First-principles data

We ran r2SCAN+rVV10 on K3PaPu3Se8 [R-3m, rhombohedral] and found that its VB1–VB2 splitting in the spin channel of the VBM is 0.61 eV and its separation of the valence-band edges of the two spin channels is 1.90 eV.
When CuCrS2 [P3m1, trigonal] is calculated with r²SCAN, the VB1–VB2 splitting in the spin channel of the VBM is 0.00 eV.
When BaSr7Mn2Ti6O24 [Amm2, orthorhombic] is calculated with r2SCAN+U, the VB1–VB2 splitting in the spin channel of the VBM is 0.00 eV.
We ran r2SCAN+U on Sr3FeTa2O9 [C2/m, monoclinic] and found that its VB1–VB2 splitting in the spin channel of the VBM is 1.30 eV.
We ran r²SCAN on NaOsO2F2 [P2_1/c, monoclinic] and found that its VB1–VB2 splitting in the spin channel of the VBM is 0.18 eV.
When Rb2MnSnCl6 [Fm-3m, cubic] is calculated with r2SCAN+U+rVV10, the VB1–VB2 splitting in the spin channel of the VBM is 0.40 eV.
When Rb2Co3Se4 [Fmmm, orthorhombic] is calculated with r2SCAN+rVV10, the VB1–VB2 splitting in the spin channel of the VBM is 0.00 eV.
We ran r²SCAN on LaOsO5 [C2/c, monoclinic] and found that its VB1–VB2 splitting in the spin channel of the VBM is 0.98 eV.
When Y5Ir2O12 [C2/m, monoclinic] is calculated with r²SCAN, the VB1–VB2 splitting in the spin channel of the VBM is 0.34 eV.
We ran r²SCAN on Ce2AcNpO8 [Pmmm] and found that its VB1–VB2 splitting in the spin channel of the VBM is 0.18 eV.
We ran r2SCAN+rVV10 on Na2RuBr6 [P2_1/c, monoclinic] and found that its VB1–VB2 splitting in the spin channel of the VBM is 0.00 eV.
We ran r²SCAN on Rb2SrOs2O7 [I4/mmm, tetragonal] and found that its VB1–VB2 splitting in the spin channel of the VBM is 0.00 eV.
We ran r²SCAN on Y4MnS7 [Cm] and found that its VB1–VB2 splitting in the spin channel of the VBM is 0.12 eV.
When MnPa2S6 [Pnnm] is calculated with r2SCAN+rVV10, the VB1–VB2 splitting in the spin channel of the VBM is 0.25 eV.
When NaPuBr6 [R-3, rhombohedral] is calculated with r2SCAN+rVV10, the VB1–VB2 splitting in the spin channel of the VBM is 0.01 eV.
We ran r²SCAN on TlCrRuO6 [P312, trigonal] and found that its VB1–VB2 splitting in the spin channel of the VBM is 0.12 eV.
When BaDy2MnO5 [Pnma, orthorhombic] is calculated with r2SCAN+U, the VB1–VB2 splitting in the spin channel of the VBM is 0.00 eV.
When Li6RuN4 [P42/nmc] is calculated with r²SCAN, the VB1–VB2 splitting in the spin channel of the VBM is 0.36 eV.
When LiPbCrCl6 [P-31c, trigonal] is calculated with r2SCAN+U, the VB1–VB2 splitting in the spin channel of the VBM is 0.09 eV.
When Cs2RuCl6 [Fm-3m, cubic] is calculated with r2SCAN+rVV10, the VB1–VB2 splitting in the spin channel of the VBM is 0.55 eV.
We ran r2SCAN+rVV10 on LaUO2I2 [P4mm] and found that its VB1–VB2 splitting in the spin channel of the VBM is 0.14 eV.
We ran r²SCAN on FeGa2S4 [I-4, tetragonal] and found that its VB1–VB2 splitting in the spin channel of the VBM is 1.07 eV.
When ZnInCrS4 [Imma, orthorhombic] is calculated with r²SCAN, the VB1–VB2 splitting in the spin channel of the VBM is 0.00 eV.
We ran r²SCAN on BaPdCm2O5 [P4/mbm, tetragonal] and found that its VB1–VB2 splitting in the spin channel of the VBM is 0.00 eV.